Simulation summary

third transition state in the aqueous oxidation of the Si-As bond of SiH2(OH)-AsH2 (a cluster model of arsenic-doped silicon) by H2O2 with HCl, 3 further explicit waters, etchant at 1 mol/L, its parts already together, multistep oxidation; at this point: As-O forms, Si-As breaks, O-O breaks and H transfer | B3LYP-D4/C-PCM | interatomic distance r(Si-As) for the bond to the departing group: 2.482 Å | imaginary frequency (absolute value): 325 cm⁻¹